First-principles data

According to DFT-r2SCAN, TiSrSi3O9 (P-6c2) has an average on-site force constant of Sr of 65 N/m, an average on-site force constant of Ti of 376 N/m, an average on-site force constant of Si of 749 N/m and an average on-site force constant of O of 334 N/m.
According to r²SCAN+rVV10, AuSrBaAs (F-43m) has an average on-site force constant of Ba of 67 N/m, an average on-site force constant of Sr of 49 N/m, an average on-site force constant of Au of 28 N/m and an average on-site force constant of As of 57 N/m.
According to DFT-r2SCAN, GaSrF5 (C2/c) has an average on-site force constant of Sr of 141 N/m, an average on-site force constant of Ga of 372 N/m and an average on-site force constant of F of 121 N/m.
At the r²SCAN+U level, SnNiTeO6 (P-31c) shows an average on-site force constant of Ni of 249 N/m, an average on-site force constant of Sn of 343 N/m, an average on-site force constant of Te of 724 N/m and an average on-site force constant of O of 244 N/m.